Computed values

Within HSE06-D3(BJ)//r2SCAN+rVV10, the reaction O-H* + Fe(acac)3 → O-Fe(acac)2* + Hacac (first ligand exchange) on hydroxylated α-cristobalite SiO2(101) with 4.9 single silanols per nm² (1.63 nm² slab cell) (remark: not checked against measurements) is found to have an energy of adsorption before reaction, with negative values for bound states of -1.39 eV, an E(separated products) − E(separated reactants) of -0.77 eV, a reaction energy at the most stable site found, from separated reactants to separated products of -0.97 eV, a product-complex energy relative to the separated reactants (products adsorbed, not yet desorbed) of -1.37 eV and an E_des (product) of 0.60 eV.